DFT results

Compound	Space group	System	Method	Remark	Result
ferroelectric orthorhombic hafnium dioxide	-	N_O–H_i, charge -1, spin 1/2, on the O site with 3 Hf at a mean 2.10 Å, about C1 symmetry, nucleus: Hf with 6 O at 2.03 to 2.25 Å and 1 N at 2.17 Å, 3.53 Å from the atom with the most spin	PBEsol on HSE06 geometries	hardly checked against measurements for such a metal; this charge is never the stable one; the electron may be partly the host's own; the orbital term is left out, and may be large; the isotropic part lacks core polarization	isotropic hyperfine coupling constant of ¹⁷⁷Hf 16.4 MHz; dipolar ¹⁷⁷Hf hyperfine coupling constant T (A∥ = a_iso + 2T) 0.44 MHz
clean Cu(111)	-	P atom (bonded to 3 O and C) of intact adsorbed BuPO3H2, 0.67 nm⁻² coverage	r2SCAN ΔSCF on r2SCAN+rVV10 geometries	not checked against measurements	core-level P 2p3/2 binding-energy shift (relative to P bonded to 3 O and C in gaseous BuPO3H2, after adding the adsorbate-free surface's work function) -0.50 eV; initial-state part of the P 2p3/2 shift (relative to P bonded to 3 O and C in gaseous BuPO3H2, after adding the adsorbate-free surface's work function) 1.48 eV; final-state (screening) part of the P 2p3/2 shift (relative to P bonded to 3 O and C in gaseous BuPO3H2, after adding the adsorbate-free surface's work function) -1.98 eV
Ca-Sn co-doped wurtzite AlN with 25% Ca and 25% Sn on the cation sites	-	no applied stress, one SQS realization with cell contents Al24Ca12Sn12N48	DFT-LDA	the same calculation in r2SCAN+rVV10 missed its lab check; the gap is narrow, which makes responses unsure	k_t^2 11.0 %
amorphous SiO2 slab with 2.1 –OSiMe3/nm² and 2.1 OH/nm² on its surface	-	O atom (in C7H6O; bonded to C, and to Si of the surface) of reacted benzaldehyde (turned into C8H9O (with CH3 from the slab, on Si)), 0.69 nm⁻² coverage	HSE06 ΔSCF on r2SCAN+rVV10 geometries	its lab check passed, but had no case like this; one small patch, and a learned potential made the glass; the surface is metastable, as it has a lower form; other products may be lower	O 1s core-level binding energy (CLBE, from the surface's pre-adsorption vacuum level, aligned to one measured peak) 536.76 eV; O 1s core-level shift with respect to the substrate line -0.78 eV
NbSi2 (niobium disilicide)	#180	cleavage on the (0001) plane, C40 phase, cleavage at an interlayer spacing of 2.19 Å, mixed Nb/Si termination on both faces	RPBE on rescaled r2SCAN geometries	not checked against measurements; may be of another magnetic state	work of cleavage into two relaxed (1×1) surfaces 4.22 J/m²; unrelaxed work of separation (both surfaces combined) 4.35 J/m²; critical stress σ_c for rigid cleavage, estimated at the r²SCAN peak-stress opening 34.0 GPa
BH2OC(CH3)(CHC(CH3)(O))/Rh(100)	-	-	rev-vdW-DF2	a lower, chelated state may have been missed; some starts fell apart, so it may be short-lived	change in zero-point energy upon adsorption -0.16 eV; Bader net charge Q_ads -0.48 e; work function shift on adsorption at 1 adsorbate per 1.16 nm² -0.64 eV; highest-frequency harmonic mode of the adsorbate 3051 cm-1
the reaction SiHBr* → SiBr* + H* on Si-terminated HfSi(210) (axes b < c < a)	-	-	RPBE//rev-vdW-DF2	-	forward activation barrier from the adsorbed reactant 0.41 eV
AlN (aluminium nitride)	-	Ca_Al–H_i, charge +1, C1 symmetry, local vibrational mode: the 3rd highest of 3, a bend or wag of H across its bond to N	RPBE at r2SCAN's lattice	-	harmonic frequency 993 cm-1
CrF3(01-12), fivefold site	-	reaction Cr* + 3 F* + 3 Al(CH3)3(g) → Cr vacancy + Cr(CH3)3(g) + 3 AlF(CH3)2(g) at a top Cr atom (originally bonded to 5 F), 1.27 nm² surface cell	HSE06-D3(BJ)//r2SCAN+rVV10	r2SCAN+rVV10 missed its lab check on which materials etch; includes a rearrangement of the surface	overall ΔE per removed atom 4.55 eV
amorphous In-Zn mixed oxide with a molar In-to-Zn ratio of 1:5	-	In atom (bonded to 6 O; to 5 O without the defect; 2.63 Å from the defect) at interstitial H (charge -1; as a hydroxyl; nearest metals Zn at 2.3 Å, Zn at 2.3 Å, Zn at 2.6 Å, In at 2.6 Å and In at 2.6 Å)	LAK on r2SCAN geometries	such values missed their lab check, which had only other elements; a learned potential made the glass; metals trap two of the electrons, and in HSE06 such forms are almost never as stable as charge +1	quadrupole coupling constant C_Q of ¹¹⁵In 119 MHz
GaN (gallium mononitride)	-	H_i–N_i, spin magnetic moments of 1 and 0 μB in charge states +1 and 0, respectively	HSE06 hybrid DFT	such values missed their lab check	free-to-bound emission linewidth at 0 K (electron capture in charge state +1) 0.41 eV; spectral width of the emission at T = 0 K (h⁺ capture, initial q = 0) 0.49 eV
A-lanthanum(III) oxide	-	F_O–N_O, charge -1, spin 1/2, on the O site with 6 La at a mean 2.73 Å and the O site with 4 La at a mean 2.39 Å, about Cs symmetry, nucleus: F with 6 La at 2.73 to 2.87 Å and 5 O at 3.02 to 3.10 Å, part of the defect, 5.04 Å from the atom with the most spin	DD-PBE0 on HSE06 geometries	this charge is never the stable one; the defect's images may have set the spin's place	Fermi contact hyperfine constant for ¹⁹F -0.47 MHz; anisotropic hf coupling A_aniso of ¹⁹F (A∥ = A_iso + 2A_aniso) 2.49 MHz; Voronoi atomic spin population ρ 0.015 electrons